{"compound": "a-InGaZnO4", "system": "O atom (bonded to 2 In and 1 Ga; 3.48 Å from the defect) at an O vacancy holding one H (charge -1; as H on metal; the missing O was bonded to 2 Ga and 1 Zn; nearest metals In at 2.0 Å, In at 2.1 Å, In at 2.4 Å, Ga at 2.8 Å and Ga at 3.5 Å)", "method": "LAK on r2SCAN geometries", "remark": "such values missed their lab check; a learned potential made the glass; it may ionize in a larger cell; metals trap two of the electrons, and in HSE06 such forms are almost never as stable as charge +1", "¹⁷O C_Q [MHz]": 4.57}